Calculated properties

DFT (LDA) run on Pt2TaS3Se3 (#156), neutral Ta vacancy (V_Ta), 36-atom simulation cell finished: electronic density of states near the Fermi level (within about 0.4 eV) = 0.270 states/eV per atom
r²SCAN+SOC run on L12 CuAu3, Rh-for-Au substitution (Rh_Au), 1-in-24 replacement finished: electronic density of states near the Fermi level (within about 0.4 eV) = 0.293 states/eV per atom
DFT (r2SCAN) run on A15 V3Sb, Ga-for-Sb substitution (Ga_Sb), 1-in-8 replacement finished: electronic density of states near the Fermi level (within about 0.4 eV) = 0.894 states/eV per atom
r²SCAN+rVV10 run on L12 Ni3Cr (#221) finished: electronic density of states near the Fermi level (within about 0.4 eV) = 1.170 states/eV per atom, spin polarization around the Fermi energy = 65.74 %, largest atomic spin magnetic moment = 2.786 μ_B
DFT (PBEsol) run on Pd9Zr2Mg (#123) finished: electronic density of states near the Fermi level (within about 0.4 eV) = 0.540 states/eV per atom
DFT (PBEsol) run on Pd2Cu2Ag3 (Cm) finished: electronic density of states near the Fermi level (within about 0.4 eV) = 0.301 states/eV per atom, mixing enthalpy with respect to C2/m Pd2Ag5 and C2/m Pd2Cu5 = 50.33 meV atom⁻¹
r²SCAN+rVV10 run on Hf2Pd2Te7Cl (C2/m), close pair finished: electronic density of states near the Fermi level (within about 0.4 eV) = 0.391 states/eV per atom, defect–defect interaction energy (negative if attractive) = -0.161 eV
DFT (LDA) run on GaZnSc2 (#123) finished: electronic density of states near the Fermi level (within about 0.4 eV) = 0.682 states/eV per atom